Calculated properties

missing O atom near the interface of amorphous Al$_{2}$O$_{3}$ with amorphous In$_{3}$GaZn$_{2}$O$_{8}$, distance to interface 2 = 2.8 Å, in a-In$_{3}$GaZn$_{2}$O$_{8}$, nearest neighbors 1 × Ga, 1 × In, 1 × Zn by HISS (remark: one site in one model; a metastable level in HSE06; the glass itself may hold the carrier; includes a wider rearrangement of the stack; not converged with the cell's size; the same calculation in HSE06 missed its lab check) → ε(+1/0) − E$_{VBM}$, a-In$_{3}$GaZn$_{2}$O$_{8}$ 2.72 eV
disilicon dinitride oxide (space group Cmc2$_{1}$), $\mathrm{B_{Si}}$–$\mathrm{H_{i}}$ center, charge +1, spin 1/2, about C1 symmetry, nucleus: Si with 1 O at 1.61 Å and 3 N at 1.69 to 1.80 Å, 1.8 Å from the atom with the most spin by DD-PBE0 on HSE06 geometries → spin density integrated over the atom's Voronoi cell -0.003 electrons
orthorhombic Pca2_1 Hf$_{0.5}$Zr$_{0.5}$O$_{2}$ with La and Sc on 6.25% and 6.25% of the cation sites and compensating V_O on 3.12% of the O sites, zero stress, one Hf$_{14}$Zr$_{14}$La$_{2}$Sc$_{2}$O$_{62}$ SQS supercell, coherent switching, oxygen moving across the cation planes, Pbcm pathway by r²SCAN+rVV10 (remark: the polar phase is strongly distorted) → V$_{TS}$ per cation 34.10 Å³, calculated VBM–CBM gap (at the transition state) 4.10 eV
bare TiN(100) surface, reaction MoO2Cl2 → MoO2Cl* + Cl* at a full inhibitor layer of HCOOH (bound by HCOOH → CHO2* + ½ H2; 5.6 per nm²), less one molecule per cell,, supercell area 1.78 nm², p$_{gas}$ = 10 Pa by transition-state theory on optB88-vdW//r²SCAN+rVV10 (remark: not checked against measurements; from a constrained structure, not a true saddle; with estimated vibrations) → E$_{a}$(from adsorbed state, 400 °C) in the Arrhenius rate law 0.04 eV, log10 of the surface reaction rate constant relative to the adsorbed state, k in s⁻¹, T = 400 °C 12.9, log10 of the back-reaction rate constant in s⁻¹ at 400 °C 12.0, log10 of the forward turnover frequency in s⁻¹ at 400 °C, neglecting the reverse reaction 4.2
amorphous InGaZnO$_{4}$, Ga atom (bonded to 4 O; to 5 O without the defect; 3.77 Å from the defect) at an O vacancy holding one H (charge -1; as H on metal; the missing O was bonded to 1 In and 3 Zn; nearest metals In at 1.4 Å, Zn at 2.2 Å, Zn at 2.4 Å, Zn at 3.0 Å and In at 3.2 Å) by HSE06 on r²SCAN geometries (remark: such values missed their lab check; a learned potential made the glass; metals trap two of the electrons, and in HSE06 such forms are almost never as stable as charge +1; includes a lasting rearrangement of the glass) → ⁷¹Ga quadrupole coupling constant (C_Q) 28.4 MHz
bare Co(0001) surface, tetrakis(dimethylamido)hafnium adsorbed on a full inhibitor layer of (dimethylamino)trimethylsilane (bound by SiMe3(NMe2) → SiC5H14N* + ½ H2; 2.0 per nm²), supercell area 1.47 nm², p$_{gas}$ = 10 Pa by transition-state theory on r²SCAN+rVV10 (remark: not checked against measurements; with estimated vibrations) → log10 of the fractional coverage of physisorbed or chemisorbed intact molecules in equilibrium with the gas at 250 °C, not counting reactions -7.7
HCOO adsorbed on Ir(111) precovered with 1.9 (MeCp) per nm², 1.61 nm² cell by rev-vdW-DF2 → net charge of the adsorbed species by Bader analysis -0.57 e, ΔΦ$_{ads}$ -0.14 eV, ω$_{max}$ of the adsorbate (harmonic) 2922 cm⁻¹
interstitial hydrogen in amorphous indium gallium zinc oxide (In:Ga:Zn = 3:1:2), sample #3 (168 atoms), Fermi level at the CBM, relative to ½H$_{2}$ by hybrid DFT (HSE06) (remark: a learned potential made the glass; not checked against measurements; the trap may ionise in a larger cell) → lowest formation energy over all sites for a hydroxyl next to two trapped electrons at charge -1 0.26 eV
(001)-oriented SrRuO$_{3}$/P4mm-BaTiO$_{3}$/SrRuO$_{3}$ heterostructure with RuO$_{2}$-terminated electrodes under short-circuit boundary conditions, 17 cation planes thick, ending in BaO, cubic perovskite SrRuO3 strained to fit the film, abrupt single-domain model, with Sr in place of all the outermost cations at its top interface, polarized toward the top interface by PBEsol on r²SCAN+rVV10 geometries (remark: not checked against measurements; sensitive to spin; a band edge may be pinned at the Fermi level; sensitive to spin in the reference capacitor) → ΔΦ$_{Bn}$ (top interface, vs. stoichiometric interface) 0.03 eV
PtSi (space group Pnma), jump of one host Si atom into a neighboring Si vacancy, 2.86 Å jump with fractional vector -0.36, -0.5, -0.17 by DFT (r2SCAN) (remark: not checked against measurements; the crystal distorts easily, so it may depend on the cell) → forward hop barrier 1.05 eV
nickel monosilicide (space group Pnma), brittle cleavage parallel to the (101) crystallographic plane, isostructural with MnP, with b the shortest axis and c the longest by DFT (r2SCAN) (remark: this method missed its lab check; leaves out plastic flow and lattice trapping) → minimum Griffith mode-I fracture toughness over crack-front directions 0.99 MPa m^0.5, Griffith fracture toughness K_Ic (max. over crack front orientations) 1.04 MPa m^0.5
4H-silicon carbide (space group P6$_{3}$mc), $\mathrm{Mg_{i}}$ defect, 4H phase, 1 × 10^20 cm^-3 of defects with charge +2, ignoring scattering by free carriers, mean over crystal directions by PBEsol (partly with r²SCAN force constants) + T-matrix and Boltzmann transport (remark: the same calculation in r2SCAN missed its lab check on dopants that give free carriers; the defect's scattering is probably a little low; from a small supercell, whose images affect the defect strongly) → lattice thermal conductivity κ$_{L}$ at 200 K 492 W/m-K, lattice thermal conductivity κ$_{L}$ at 400 K 181 W/m-K, lattice thermal conductivity κ$_{L}$ at 600 K 115 W/m-K
face-centered cubic aluminum, migration of the $\mathrm{Mo_{Al}}$–$\mathrm{V_{Al}}$ pair, path: the lowest for long-range travel by DFT (r2SCAN) (remark: the same calculation in PBEsol missed its lab check) → minimum eigenvalue of ΔP$_{ij}$ = P$_{ij}$(saddle) − ⟨P$_{ij}$(ground state)⟩, averaged over orientations, P being the elastic dipole tensor (positive for expansion) -4.4 eV, intermediate principal component of the activation elastic dipole, saddle point minus orientation-averaged ground state (positive if it expands the crystal) 1.0 eV, highest principal value of the activation elastic dipole tensor (saddle point minus orientation-averaged ground state, positive for expansion) 7.1 eV
decomposition step of surface-bound cyclic C(CCH$_{3}$)CHCH(O)CHCH to cyclic C(CCH$_{2}$)CHCH(O)CHCH plus adsorbed H on Ru(10-11) by optB88-vdW//rev-vdW-DF2 (remark: not checked against measurements) → reaction energy relative to isolated adsorbed species, without coadsorbate interactions -0.23 eV
B-substituted wurtzite Al$_{0.67}$Sc$_{0.33}$N (8.33% cation-site substitution), film orientation (0001), +1% biaxial strain, Al$_{28}$Sc$_{16}$B$_{4}$N$_{48}$ simulation cell, one quasi-random structure by DFT-PBEsol (remark: the same calculation in HSE06 missed its lab check) → calculated VBM–CBM gap (counting any defect levels) 2.25 eV
niobium trialuminide (space group I4/mmm), $\mathrm{Ru_{Al}}$ defect, D0_22-ordered, aluminum site at Wyckoff 2b by DFT (r2SCAN) (remark: not checked against measurements) → relative formation energy of Ru (most stable site = 0) under extreme Al-rich conditions, at which a native defect forms at no energy cost 4.24 eV, relative formation energy of Ru (most stable site = 0) under extreme Nb-rich conditions, at which a native defect forms at no energy cost 0.54 eV, relative formation energy of Ru (most stable site = 0) at chemical potentials midway between the two limits 2.05 eV